Simulation summary

Cl-for-Cu substitution at the (211) twin boundary in θ-CuAl₂, one impurity atom per 0.74 nm²
functional: DFT-r2SCAN
remark: not checked against measurements; the solute relaxes over 1 Å off that site
min E_seg vs. substitutional solute in bulk CuAl₂ (E_seg < 0: segregation favored): -0.63 eV